Simulation summary

## loss of H⁻ from NHCl on gas-phase electron attachment to leave neutral NCl
B2GP-PLYP-D3(BJ)//ωB97X-D3(BJ) results
remark: not checked against measurements
thermochemical threshold energy at 0 K: 2.71 eV

## AsH₃ adsorption complex on clean W(110), coverage 0.88 per nm², intact
r2SCAN+rVV10 results
remark: at best metastable, as a reacted form is lower in r2SCAN+rVV10
shortest bond from adsorbate As to surface W: 2.59 Å
largest change in As-H bond length on adsorption: -0.006 Å

## O vacancy near the interface of Al₂O₃ on cation-terminated In₀.₅Ga₀.₅As(001), 3.3 Å into the amorphous Al2O3 from interface 2, the lower cation-terminated (001) face of In0.5Ga0.5As against Al2O3, at a site bonded to 3 Al, Fermi level at the VBM of In0.5Ga0.5As, against O2 molecules
HISS results
remark: one site in one model; not checked against measurements
formation energy (charge +1): 6.45 eV
formation energy (charge 0): 7.11 eV

## periclase (magnesium monoxide), copper interstitial
DFT-r2SCAN results
Bader charge of the Cu atom (defect charge +2): 0.78 e
Bader charge of the Cu atom (defect charge +1): 0.36 e

## ZnInGaO4 (space group R3m), interstitial Na
DD-RSH-CAM + a hydrogenic model with r2SCAN's band mass results
remark: a lower state may be missing; the host's gap may be too wide; this method missed its lab check
transition level above valence band (+1/0): 4.44 eV
transition level below conduction band (+1/0): 0.03 eV

## gaseous SnO, name: tin monoxide
ωB97M-V//ωB97X-D3(BJ) results
change in the cation's energy on relaxing from the neutral's geometry: -0.38 eV
change in the anion's energy on relaxing from the neutral's geometry: -0.07 eV

## M-phase (P21/c) ZrO₂ (111) film with 5 layers of metal ions and vacuum on both sides, with 4 × (O added as a peroxide) on each face per 49 Å² cell
r2SCAN+rVV10 results
remark: not checked against measurements
mean bond length of O bound to 3 cations (at the surface): 2.06 Å
mean Bader charge of O bound to 3 cations (at the surface): -1.28 e
mean bond length of O bound to 4 cations (at the surface): 2.24 Å
mean Bader charge of O bound to 4 cations (at the surface): -1.36 e
mean bond length of peroxide O bound to 1 cation (at the surface): 2.05 Å
mean Bader charge of peroxide O bound to 1 cation (at the surface): -0.56 e

## non-crystalline In-Ga oxide of metal composition In:Ga = 1:5, O atom (neighbours Ga at 1.86 Å (which has 4 O), Ga at 1.87 Å (5 O), Ga at 1.90 Å (4 O); 2.49 Å from the defect) at an O vacancy holding one H (charge +1; as H on metal; the missing O was bonded to 3 Ga; nearest metals Ga at 1.8 Å, Ga at 2.2 Å, Ga at 2.3 Å, Ga at 2.8 Å and Ga at 3.4 Å)
HSE06 ΔSCF on r2SCAN geometries results
remark: not checked against measurements; a learned potential made the glass; without the cell's charged background, about 0.2 eV higher per unit of positive charge
core-level O 1s binding-energy shift (relative to its element's mean in the defect-free film): 0.39 eV

## Heusler ZnNi₂Ge, (111) top surface, current along [10-1], single crystal with fully diffuse surfaces
r2SCAN + a Boltzmann size-effect model results
remark: not checked against measurements; its bulk resistivity comes from a calculation that missed its lab check
thin-film resistivity at 295 K (5 nm thick): 21.8 μΩ cm
thin-film resistivity at 295 K (10 nm thick): 18.0 μΩ cm
thin-film resistivity at 295 K (20 nm thick): 16.0 μΩ cm

## trigonal Ta₂N (tantalum heminitride) (space group P3̄m1, No. 164), random substitution of tantalum by aluminum, 12.1 per 100 lattice sites, or 18% of the Ta sites
DFT-PBEsol results
shortest distance from Al to the nearest Al: 2.74 Å
shortest distance from Al to the nearest N: 2.03 Å
shortest distance from Al to the nearest Ta: 2.74 Å
shortest distance from N to the nearest N: 2.79 Å
shortest distance from N to the nearest Ta: 2.09 Å
shortest distance from Ta to the nearest Ta: 2.83 Å

## 4-atom copper cluster supported on α-cristobalite SiO₂(101) with Si-H groups at a coverage of 4.9 nm⁻²
r2SCAN+rVV10 results
remark: this method missed its lab check; reactions weren't searched for, so a lower one may exist
energy of a form that breaks surface bonds, relative to the lowest intact form: -0.50 eV

## the reaction MoCl5(g) + 5/4 Si2H6(g) → Mo(s) + 5/2 SiCl2(g) + 15/4 H2(g)
rev-vdW-DF2 results
remark: this method missed its lab check, putting depositions too far uphill
electronic reaction energy: 0.03 eV
reaction free energy with each gas at 1 bar (200 °C): -2.62 eV
reaction free energy with each gas at 1 bar (300 °C): -3.11 eV
reaction free energy with each gas at 1 bar (400 °C): -3.61 eV

## Mo–I bond scission in MoI* to give Mo* and I* on Si-terminated hexagonal MoSi₂(101̄1)
harmonic transition-state theory on optB88-vdW//rev-vdW-DF2 results
remark: the same calculation in rev-vdW-DF2 missed its lab check on barriers; the surface itself rearranges; the saddle is mainly another motion than the bond's breaking
log10 of the forward rate constant in s⁻¹ (200 °C): 1.1
log10 of the forward rate constant in s⁻¹ (300 °C): 3.1
log10 of the forward rate constant in s⁻¹ (400 °C): 4.5
log10 of the backward rate constant in s⁻¹ (300 °C, per site at unit coverages): 8.3

## [BF₄]- (solvent: water), tetrahedral, singlet
ωB97M-V/SMD//B3LYP-D4 with no outer waters results
Wiberg bond order from B to F: 0.71

## amorphous In-Ga-Zn oxide (In:Ga:Zn = 2:1:2), O atom (bonded to 2 In, 1 Ga and 1 Zn; 3.92 Å from the defect) at interstitial H (charge -1; as H on metal; nearest metals Zn at 1.8 Å, In at 1.8 Å, Zn at 3.0 Å, Ga at 3.0 Å and In at 3.0 Å)
DFT-r2SCAN results
remark: not checked against measurements; a learned potential made the glass; usually not the lowest form at this charge; includes a lasting rearrangement of the glass; without the cell's charged background, about 0.2 eV higher per unit of positive charge; with the core hole its sign may differ
initial-state O 1s binding-energy shift (relative to its element's mean in the defect-free film): -0.22 eV
initial-state O 1s binding-energy shift (relative to the same atom without the defect): 0.09 eV

## Si adatom defect in free-standing monolayer MoSe₂ (2H phase)
DFT-HSE06 results
highest stable charge: 2 e
lowest stable charge: 0.00 e

## gaseous NbOCl2, name: dichlorooxoniobium
ωB97M-V//ωB97X-D3(BJ) results
remark: not checked against measurements
vertical ionization energy: 9.09 eV
adiabatic ionization energy: 8.73 eV

## two-atom system of uncharged Fe and Br in free space, lowest electronic state found, spin-unrestricted
scalar-relativistic r2SCAN results
net number of unpaired spins (0.6 Å apart): 1
net number of unpaired spins (0.7 Å apart): 1
net number of unpaired spins (0.8 Å apart): 1
net number of unpaired spins (0.9 Å apart): 1
net number of unpaired spins (1 Å apart): 3
net number of unpaired spins (1.1 Å apart): 3

## bare InP(110) following hydrogen adsorption, 16.3 × 10¹⁴ cm⁻² H added, removal of one surface atom as PH3(g), 1.47 nm² cell
r2SCAN+rVV10 results
remark: not checked against measurements; a rebuilt layer, which a real surface needn't reach; an upper bound
removal energy (at the easiest site found, with any ligands taken from the surface): 1.43 eV

## AlMe2Cl adsorbed on Si0.5Ge0.5(100)-(2×1), with one Cl on each dimer atom, coverage 0.82 per nm², reacted: split into AlCH3Cl2 (with Cl from the surface, on Cl) and CH3 (on Si), 1 Al-C bond opened
RPBE-D3//r2SCAN+rVV10 results
remark: not checked against measurements; one random arrangement of the alloy; counts from the monomer, though the vapour can be largely dimers; other products may be lower
reactive adsorption energy from the gas (negative if exothermic): -1.17 eV

## the gas-phase protolysis Pt(CH3)3Cp + HCOOH → Pt(HCOO)(CH3)2Cp + CH4
ωB97M-V//ωB97X-D3(BJ) results
remark: this method missed its lab check on transition metals' reaction enthalpies
reaction enthalpy at 298 K: -27.5 kJ/mol
Gibbs energy of reaction at 100 °C and 1 bar: -8.1 kJ/mol
Gibbs energy of reaction at 200 °C and 1 bar: -3.0 kJ/mol
Gibbs energy of reaction at 300 °C and 1 bar: 2.2 kJ/mol
Gibbs energy of reaction at 400 °C and 1 bar: 7.4 kJ/mol

## an O vacancy near the interface of amorphous SiO2 on monolayer MoS2, 1.8 Å into the amorphous SiO2 from interface 1, at a site bonded to 2 Si
HSE06+D3(BJ) results
remark: one site in one model; shallow levels aren't counted; includes a wider rearrangement of the stack
stable charge with the Fermi level at the VBM of monolayer MoS2: 2 e
stable charge with the Fermi level at the CBM of monolayer MoS2: 0.00 e

## monoclinic HfO2 (space group P21/c), interstitial C, charge +1, spin 1/2, about C1 symmetry, nucleus: Hf with 7 O at 2.03 to 2.22 Å, 3.0 Å from the atom with the most spin
r2SCAN on HSE06 geometries results
net spin on the atom (in its Voronoi cell): 0.015 electrons

## polar Pca2₁ phase of ZrO₂ with 6.25 cat.% Ce, (001) film at 0% biaxial strain, one quasi-random Zr30Ce2O64 cell, single domain, axis 1 the long one and 3 along the polarization as counted from fluorite
DFT (LDA) results
remark: not checked against measurements
elastic constant C11: 389 GPa
elastic constant C22: 389 GPa
elastic constant C33: 370 GPa
elastic constant C23: 136 GPa
elastic constant C13: 131 GPa
elastic constant C12: 165 GPa

## tetragonal NbAl₃ (niobium trialuminide) (space group I4/mmm, No. 139), (101) surface, outer planes as cut: Nb/Al/Al/Al at depths of 0.0/0.9/1.8/2.6 Å, axes: 3.8 × 3.8 × 8.6 Å
optB88-vdW//rev-vdW-DF2 results
remark: not checked against measurements
surface energy (at mid-range chemical potentials): 3.23 J/m²

## amorphous In-Ga-Zn-O (In:Ga:Zn = 1:4:1), In atom (bonded to 6 O at 2.10 to 2.50 Å), defect-free, quenched sample 1
r2SCAN with semicore states results
remark: such values missed their lab check, which had only other elements; a learned potential made the glass
quadrupole coupling C_Q of ¹¹⁵In: -250 MHz

## fcc Ir(111)/C (12.1 atoms/nm²)/fcc Ir(111) interface, listed from the bottom up, close-packed rows parallel, the two leads aligned
PBEsol+SOC + Landauer transport results
remark: the same calculation in r2SCAN missed its lab check on sharp joins of pure metals; an idealized interface; a lower structure may exist
specific resistance: 1.29 fΩ m²
mean electron reflection probability: 70.0 %
Landauer conductance per area: 0.5429 ×10¹⁵ S/m²

## H-terminated Ge(111) (one H per surface Ge atom), etch step (*Ge)3GeH + HCl(g) → (*Ge)2GeHCl + *GeH (HCl breaking the Ge-Ge back bond), 1.25 nm² cell
transition-state theory on RPBE//r2SCAN+rVV10 results
remark: r2SCAN+rVV10 missed its lab check on barriers
log10 of the rate of crossing the barrier in s⁻¹ (from the gas at 1 Torr, per free site, 25 °C): -30.7
log10 of the rate of crossing the barrier in s⁻¹ (from the gas at 1 Torr, per free site, 250 °C): -16.1
log10 of the rate of crossing the barrier in s⁻¹ (from the gas at 1 Torr, per free site, 600 °C): -8.2

## first intermediate in the aqueous cleavage of the Si-Si bond of Si(OH)3-SiH3 (a cluster model of silicon) by water (helped by NH3), 3 further explicit waters, etchant at 1 mol/L, associative path; at this point: adduct
ωB97M-V/SMD//B3LYP-D4 results
Si-Si Wiberg bond order (bond to the leaving group): 0.86
intrinsic atomic orbital charge on the central Si: 1.52 e
intrinsic atomic orbital charge on the leaving Si: 0.25 e

## ZrIn3 (space group I4/mmm)
r2SCAN + Boltzmann transport with electron-phonon scattering results
remark: this method missed its lab check
phonon-limited resistivity at 295 K (along a): 12.8 μΩ cm
phonon-limited resistivity at 295 K (along c): 32.7 μΩ cm
phonon-limited resistivity at 295 K (from the conductivity's mean over directions): 16.1 μΩ cm
electron mean free path at 295 K, as ρλ over the phonon-limited resistivity: 13.7 nm

## gaseous GeHBr, name: bromogermylene
CCSD(T)//ωB97X-D3(BJ) results
vertical ionization energy: 9.50 eV

## transition state of the gas-phase reaction MoO2Br2 + Si(OCH3)(OSiH3)3 → MoO(OSi(OSiH3)3)(CH3O)Br2, singlet path; second reactant: a molecular model of a methoxy group; surface modeled: silica
ωB97X-D3(BJ) results
Si-O distance (breaking bond): 1.80 Å
Si-O Mayer bond order (breaking bond): 0.72
Mo-O distance (forming bond): 2.11 Å
Mo-O Mayer bond order (forming bond): 0.43
Si-O distance (forming bond): 1.89 Å
Si-O Mayer bond order (forming bond): 0.57